First-principles data

With revTPSS, we obtain for HfGeSi2O8 in Pmmm a hole effective mass mh* harmonically averaged over directions of 1.646 m₀.